Computed values

r²SCAN molecular dynamics predicts that the recoil ejection of H from the surface of hydroxylated α-Al2O3(0001), with 15.3 bridging OH per nm² (kick along the outward normal to the H atom, which has 1 H-O bond to the surface and is outermost, 1.37 nm² cell at 0 K, one trajectory after a recoil of 5.321 eV) has a magnetic moment within the H's atomic spheres (at 1.87 fs) of 0.00 μB, a magnetic moment within the H's atomic spheres (at 4.96 fs) of 0.29 μB, a magnetic moment within the H's atomic spheres (at 10.49 fs) of 0.36 μB, a magnetic moment within the H's atomic spheres (at 17.9 fs) of 0.38 μB and a magnetic moment within the H's atomic spheres (at 26.05 fs) of 0.38 μB. r²SCAN molecular dynamics gives the recoil ejection of H from the surface of Si(111), with one H on each top Si atom, then modified (added HCl: 1.7 per nm²) (kick along the outward normal to the H atom, which has 1 H-Si bond to the surface and is outermost, 1.15 nm² cell at 0 K, one trajectory after a recoil of 4.131 eV) a magnetic moment within the H's atomic spheres (at 1.98 fs) of 0.00 μB, a magnetic moment within the H's atomic spheres (at 4.34 fs) of 0.00 μB, a magnetic moment within the H's atomic spheres (at 7.51 fs) of 0.28 μB, a magnetic moment within the H's atomic spheres (at 11.71 fs) of 0.34 μB and a magnetic moment within the H's atomic spheres (at 18.8 fs) of 0.37 μB. r²SCAN molecular dynamics predicts that the recoil ejection of H from the surface of copper (111) (clean starting surface, added hydrogen coverage 9.1 nm⁻²) (single recoil event of 2.72 eV, outermost H knocked outward at 0° to the surface normal, 3 H-Cu bonds to the substrate, 0.66 nm² supercell at 0 K) has a magnetic moment within the H's atomic spheres (at 2.44 fs) of 0.00 μB, a magnetic moment within the H's atomic spheres (at 5.41 fs) of 0.00 μB, a magnetic moment within the H's atomic spheres (at 9.9 fs) of 0.30 μB and a magnetic moment within the H's atomic spheres (at 15.67 fs) of 0.35 μB.